Simulation summary

Cu$_2$GeSeS$_2$ (Imm2, orthorhombic), temperature: 300
functional: hybrid DFT (HSE06)
phonon thermal conductivity in the direction of highest conductivity at 300 K from HSE06 Boltzmann transport calculations: 4.20 W/m·K
average isotopically pure lattice thermal conductivity at 300 K (BTE, HSE06): 3.54 W/m·K
relative weight of the four-phonon channel in the scattering of phonons that carry heat, from HSE06-based Boltzmann transport at 300 K: 16.6 %
Λ$_{50}$ at 300 K (phonon BTE, HSE06): 98.3 nm
κ$_L$ along a at 300 K (HSE06, BTE): 4.20 W/m·K
b-axis lattice thermal conductivity at 300 K (HSE06, phonon BTE): 3.38 W/m·K

ordered Mg$_{0.8}$Hg$_{0.2}$S (R3m, rhombohedral)
functional: hybrid DFT (HSE06)
phonon thermal conductivity in the direction of highest conductivity at 300 K from HSE06 Boltzmann transport calculations: 11.02 W/m·K

strontianite (SrCO3) (Pnma)
functional: hybrid DFT (HSE06)
phonon thermal conductivity in the direction of highest conductivity at 300 K from HSE06 Boltzmann transport calculations: 2.56 W/m·K

Sr$_3$Ge$_2$O$_7$ (I4/mmm, tetragonal), temperature: 300
functional: hybrid DFT (HSE06)
phonon thermal conductivity in the direction of highest conductivity at 300 K from HSE06 Boltzmann transport calculations: 8.67 W/m·K
average isotopically pure lattice thermal conductivity at 300 K (BTE, HSE06): 7.41 W/m·K
relative weight of the four-phonon channel in the scattering of phonons that carry heat, from HSE06-based Boltzmann transport at 300 K: 6.0 %
Λ$_{50}$ at 300 K (phonon BTE, HSE06): 28.6 nm
κ$_L$ along a at 300 K (HSE06, BTE): 8.67 W/m·K
b-axis lattice thermal conductivity at 300 K (HSE06, phonon BTE): 8.67 W/m·K

InVO$_4$-III
functional: hybrid DFT (HSE06)
phonon thermal conductivity in the direction of highest conductivity at 300 K from HSE06 Boltzmann transport calculations: 14.01 W/m·K

AgMg$_2$InS$_4$ (I$\bar{4}$2m, tetragonal), temperature: 300
functional: hybrid DFT (HSE06)
phonon thermal conductivity in the direction of highest conductivity at 300 K from HSE06 Boltzmann transport calculations: 4.07 W/m·K
average isotopically pure lattice thermal conductivity at 300 K (BTE, HSE06): 3.71 W/m·K
relative weight of the four-phonon channel in the scattering of phonons that carry heat, from HSE06-based Boltzmann transport at 300 K: 22.5 %
Λ$_{50}$ at 300 K (phonon BTE, HSE06): 52.1 nm
κ$_L$ along a at 300 K (HSE06, BTE): 4.07 W/m·K
b-axis lattice thermal conductivity at 300 K (HSE06, phonon BTE): 4.07 W/m·K

rock-salt MgS, temperature: 300
functional: hybrid DFT (HSE06)
phonon thermal conductivity in the direction of highest conductivity at 300 K from HSE06 Boltzmann transport calculations: 15.71 W/m·K
average isotopically pure lattice thermal conductivity at 300 K (BTE, HSE06): 16.42 W/m·K
relative weight of the four-phonon channel in the scattering of phonons that carry heat, from HSE06-based Boltzmann transport at 300 K: 20.9 %
Λ$_{50}$ at 300 K (phonon BTE, HSE06): 17.0 nm
κ$_L$ along a at 300 K (HSE06, BTE): 15.71 W/m·K
b-axis lattice thermal conductivity at 300 K (HSE06, phonon BTE): 15.71 W/m·K

CdInSbTe (R3m, rhombohedral), temperature: 300
functional: hybrid DFT (HSE06)
phonon thermal conductivity in the direction of highest conductivity at 300 K from HSE06 Boltzmann transport calculations: 6.75 W/m·K
average isotopically pure lattice thermal conductivity at 300 K (BTE, HSE06): 6.66 W/m·K
relative weight of the four-phonon channel in the scattering of phonons that carry heat, from HSE06-based Boltzmann transport at 300 K: 18.4 %
Λ$_{50}$ at 300 K (phonon BTE, HSE06): 141.7 nm
κ$_L$ along a at 300 K (HSE06, BTE): 6.75 W/m·K
b-axis lattice thermal conductivity at 300 K (HSE06, phonon BTE): 6.75 W/m·K